{"compound": "cuprostibite (Cu2Sb)", "method": "r2SCAN + Boltzmann transport", "remark": "this method missed its lab check", "electron mean free path λ along a at 295 K, from the ρλ product and the phonon-limited resistivity [nm]": 12.3, "electron mean free path λ along c at 295 K, from the ρλ product and the phonon-limited resistivity [nm]": 12.9, "current-weighted electron mean free path along the a axis at 295 K [nm]": 12.9, "current-weighted electron mean free path along the c axis at 295 K [nm]": 13.2}
{"compound": "gas-phase dissociative ionization e⁻ + LaCl2(NMe2) → LaCl(NMe2) + Cl⁺ + 2 e⁻", "method": "ωB97M-V//ωB97X-D3(BJ)", "remark": "not checked against measurements", "minimum energy thermochemically required for the reaction at 0 K [eV]": 18.44}
{"compound": "Ru(0001) surface with a 1/4 ML p(2×2) oxygen adlayer in hcp hollow sites", "system": "surface O atom (bonded to 3 Ru, and to Pt of the adsorbate; 0.1 Å above the adsorbate-free surface's top heavy atom) beside intact adsorbed Pt(MeCp)Me3, coverage 0.99 per nm²", "method": "RPBE ΔSCF on r2SCAN+rVV10 geometries", "remark": "its lab check passed, but had no case like this; partly dissociated, with a bond stretched by over 18%", "BE(O 1s) relative to the Fermi edge with single-line experimental calibration [eV]": 530.46}
{"compound": "OH-terminated m-HfO2(-111) (terminal OH: 2.3 nm⁻², bridging OH: 2.3 nm⁻²)", "system": "N atom (bonded to 2 H and N, and to Hf of the surface; donating an H bond to O) of intact adsorbed N2H4, coverage 0.76 per nm²", "method": "r2SCAN ΔSCF on r2SCAN+rVV10 geometries", "remark": "not checked against measurements", "N 1s binding energy shift relative to N bonded to 2 H and N in gas-phase N2H4 [eV]": -0.33, "N 1s chemical shift in the initial-state approximation, referenced to nitrogen bonded to 2 H and one N in the free N2H4 molecule [eV]": 1.55, "core-hole screening contribution to the N 1s binding energy shift with respect to N bound to 2 H and another N in gaseous N2H4 [eV]": -1.88}
{"compound": "gas-phase dissociative ionization e⁻ + Nb(NtBu)Br2 → Nb(NtBu)Br⁺ + Br + 2 e⁻", "method": "PBE0-D3(BJ)//ωB97X-D3(BJ)", "remark": "not checked against measurements", "minimum energy thermochemically required for the reaction at 0 K [eV]": 11.02}
{"compound": "gaseous MoBr(CO)2", "system": "name: bromodicarbonylmolybdenum", "method": "B2GP-PLYP-D3(BJ)//ωB97X-D3(BJ)", "remark": "not checked against measurements; a ground state's spin is unsure", "vertical ionization energy [eV]": 8.47, "adiabatic ionization energy [eV]": 7.78, "vertical EA [eV]": 2.34, "adiabatic electron affinity Eea [eV]": 2.74}
{"compound": "polar orthorhombic (Pca21) HfO2 with La on 6.25% of the cation sites, Si on 3.12% of the cation sites and compensating vacancies on 1.56% of the O sites", "system": "stress-free, one quasi-random Hf29La2SiO63 cell, single domain, axis 1 the long one and 3 along the polarization as counted from fluorite", "method": "r2SCAN", "remark": "not checked against measurements; a more distorted form of the stress-free polar phase is lower", "piezoelectric coefficient e33 [C/m2]": -1.15, "piezoelectric coefficient e31 [C/m2]": -1.65, "piezoelectric coefficient e32 [C/m2]": -1.24, "piezoelectric coefficient e15 [C/m2]": -0.20, "piezoelectric coefficient e24 [C/m2]": 0.65}
{"compound": "amorphous In-Ga-Zn oxide (In:Ga:Zn = 1:1:2)", "system": "Zn atom (bonded to 3 O; 3.41 Å from the defect) at interstitial H (charge -1; as H on metal; nearest metals Ga at 1.7 Å, In at 1.9 Å, Zn at 2.7 Å, In at 3.1 Å and Zn at 3.2 Å)", "method": "LAK on r2SCAN geometries", "remark": "such values missed their lab check; a learned potential made the glass; usually not the lowest form at this charge", "⁶⁷Zn C_Q [MHz]": 42.6}
{"compound": "splitting of the Si–Si linkage of SiH3-SiH3 (a cluster representing silicon) by HF dissolved in water", "system": "3 further explicit waters, etchant at 1 mol/L, associative path", "method": "DLPNO-CCSD(T)/CBS//B3LYP-D4 plus ωB97M-V/SMD solvation", "remark": "this method missed its lab check; the change with temperature is unreliable", "log10 of the pseudo-first-order Eyring rate constant per bond in s⁻¹ at 80 °C and 1 mol/L etchant": -6.7}
{"compound": "Σ99 (557)[1-10] symmetric tilt grain boundary in rock-salt TiN", "method": "PBEsol + Landauer transport", "remark": "the same calculation in r2SCAN missed its lab check on pure metals' clean boundaries", "specific resistance [fΩ m²]": 0.933, "mean electron reflectivity [%]": 55.0, "area-normalized Landauer conductance [×10¹⁵ S/m²]": 0.5897}
{"compound": "4H-SiC", "space_group": "P63mc", "system": "P on Si's site next to interstitial H, 4H polytype, charge +1, spin 1/2, on the hexagonal site of Si, about C3v symmetry, nucleus: C with 1 P at 1.77 Å and 3 Si at 1.92 to 1.93 Å, 1.77 Å from the atom with the most spin, mean of 3 alike", "method": "DD-PBE0 on HSE06 geometries", "remark": "this charge is never the stable one", "isotropic HFCC for ¹³C [MHz]": 14.5, "dipolar part of the ¹³C hyperfine interaction, (A∥ − A_iso)/2 [MHz]": 4.90, "integrated spin magnetization in the atom's Voronoi volume [electrons]": 0.045}
{"compound": "a-Si3N4 with 4.3 NH2/nm² and 4.3 NH/nm²", "system": "etch step (*N)3Si(NH2) + HCl(g) → (*N)2SiCl(NH2) + *NH (HCl breaking the Si-N back bond), at the Si that starts bonded to N at 1.72, N at 1.75, N at 1.77 and N at 1.77 Å, whose 1.77 Å bond breaks, 1.16 nm² cell", "method": "r2SCAN+rVV10", "remark": "one patch of a glass that a learned potential made; one site of one small amorphous model; the surface is metastable, as it has a lower form", "highest occupied level of the slab relative to the vacuum level before reaction [eV]": -4.52, "slab LUMO energy vs. vacuum before the reaction step [eV]": -0.78}
{"compound": "chlorine-covered silicon (001)-2×1 surface containing rebonded SB steps", "system": "reaction GeH4(g) + Cl* → H* + GeH3Cl(g) (exchange with a surface group; the two bonds swap partners) at a surface Si atom that is rebonded to a step, 4.73 nm² cell", "method": "r2SCAN+rVV10", "difference in zero-point energy between the transition state and the adsorbed state [eV]": -0.03, "ZPE(TS) − ZPE(separated reactants) [eV]": 0.01, "ZPE contribution to the adsorption energy of the precursor state before reaction [eV]": 0.04, "change in zero-point energy from the separated reactants to the separated products [eV]": 0.03}
{"compound": "gas-phase ion-pair dissociation e⁻ + C2H5Br → CH2BrCH2⁺ (rearranged) + H⁻ + e⁻", "system": "parent molecule: bromoethane", "method": "r2SCAN-D4//ωB97X-D3(BJ)", "remark": "not checked against measurements", "minimum energy thermochemically required for the reaction at 0 K [eV]": 11.07}
{"compound": "alpha-quartz SiO2", "space_group": "P3221", "system": "interstitial Li, net spin 0 μB at charge +1 and 1 μB at charge 0", "method": "HISS", "remark": "one charge is never the lowest (negative U); such values missed their lab check", "energy released on relaxing charge state +1 from the equilibrium geometry of charge state 0 to its own [eV]": 3.31, "Huang–Rhys factor S for relaxation in charge state +1 from the geometry of charge state 0": 88, "effective vibrational energy ħΩ of the charge +1 state along the +1/0 configuration coordinate [meV]": 35, "effective vibrational energy ħΩ of the charge 0 state along the +1/0 configuration coordinate [meV]": 38, "emission linewidth at 0 K for hole capture by the 0 charge state [eV]": 0.84}
{"compound": "In2O3 in the amorphous state", "system": "In atom (with a share of the trapped electrons; neighbours O at 2.09, 2.16, 2.24 and 2.26 Å; nearest metal In at 3.11 Å; 2.04 Å from the defect) at an O vacancy (charge 0; the missing O was bonded to 3 In; nearest metals In at 1.7 Å, In at 2.0 Å, In at 2.6 Å, In at 3.8 Å and In at 3.8 Å)", "method": "r2SCAN", "remark": "a learned potential made the glass; it may ionize in a larger cell", "gain ΔNs in sphere-integrated s-state occupation, referenced to the same atom in the defect-free system": 0.09}
{"compound": "aqueous [BF(OH)3]⁻", "system": "tetrahedral, singlet", "method": "ωB97M-V/SMD//B3LYP-D4 with no outer waters", "B-F bond order (Wiberg)": 0.63, "Wiberg bond order of the B–hydroxide bond": 0.79}
{"compound": "H:Si0.5Ge0.5(100)-(2×1) with both atoms of every dimer singly H-terminated", "system": "Cl atom (in Cl3Hf; bonded to Hf; one of 3 alike) of the adsorbed product of the step Si-H* + HfCl4 → Si-HfCl3* + HCl, coverage 0.82 per nm²", "method": "PBEsol ΔSCF on r2SCAN+rVV10 geometries", "remark": "its lab check passed, but had no case like this; one random arrangement of the alloy; the product may have lower forms", "Cl 2p3/2 XPS binding energy referred to the vacuum level of the surface before adsorption and calibrated to a single measured peak [eV]": 204.28}
{"compound": "5-layer stack of MoS2 in AbA BcB CbC BcB CaC stacking", "system": "sites lettered from the bottom, anions in capitals", "method": "HSE06 on r2SCAN+rVV10 geometries", "remark": "not checked against measurements", "average electrostatic potential at the atoms of layer 2 relative to those of layer 1 (layers numbered from the bottom) [mV]": -43.8, "average electrostatic potential at the atoms of layer 3 relative to those of layer 2 (layers numbered from the bottom) [mV]": -0.9, "average electrostatic potential at the atoms of layer 4 relative to those of layer 3 (layers numbered from the bottom) [mV]": 0.1, "average electrostatic potential at the atoms of layer 5 relative to those of layer 4 (layers numbered from the bottom) [mV]": -56.4}
{"compound": "the reaction CCHCHCHCCHC* → CHCCHCHCHC* + C* on Ir(111)", "method": "harmonic transition-state theory on optB88-vdW//rev-vdW-DF2", "remark": "the same calculation in rev-vdW-DF2 missed its lab check on barriers", "log10 kf(200 °C) in s⁻¹": -2.4, "log10 kf(300 °C) in s⁻¹": 0.5, "log10 kf(400 °C) in s⁻¹": 2.5, "log10 of the site-normalized backward rate constant in s⁻¹ at unit coverages, 300 °C": 1.3}
{"compound": "an isolated pair of neutral Ne and Cs atoms", "system": "lowest electronic state found, classical scattering by the repulsive part of the potential, Cs striking Ne at rest, by laboratory energy", "method": "scalar-relativistic r2SCAN", "remark": "not checked against measurements", "Sn(E = 759 eV) [eV Å²]": 628, "Sn(E = 2276 eV) [eV Å²]": 1120, "Sn(E = 7586 eV) [eV Å²]": 1860}
{"compound": "Li atom inserted into amorphous Ti37Al27C36", "system": "relaxed from the largest voids, mean over sites", "method": "r2SCAN", "remark": "a learned potential made the glass", "Li magnetic moment at the energy minimum [μ_B]": 0.0, "first-neighbour distance of the Li atom at its local energy minimum [Å]": 2.11}
{"compound": "single chlorine atom substituted into the molybdenum lattice 0.7 Å beneath the (111) face", "system": "Cl relaxes off the site", "method": "RPBE on rescaled rev-vdW-DF2 geometries", "remark": "the same calculation in rev-vdW-DF2 missed its lab check on pure metals", "formation energy of substitutional Cl on the Mo site relative to HCl(g) − 1/2 H2(g) and Mo(s) [eV]": -0.41, "segregation energy relative to the equivalent site 5.2 Å below the surface (negative if this site is favored) [eV]": -5.02}
{"compound": "theta-Al2O3", "space_group": "C2/m, monoclinic", "system": "H interstitial defect complexed with a vacant Al site, in its lowest form at each charge", "method": "r2SCAN", "remark": "not checked against measurements", "lowest eigenvalue of the elastic dipole tensor in charge state -2, with the Fermi level at the VBM (positive for lattice expansion) [eV]": -18.8, "elastic dipole P_mid (intermediate eigenvalue, positive for outward expansion of the crystal), charge -2, EF = VBM [eV]": 1.9, "largest principal value of the elastic dipole tensor in charge state -2 with the Fermi level at the VBM (positive for lattice expansion) [eV]": 10.0}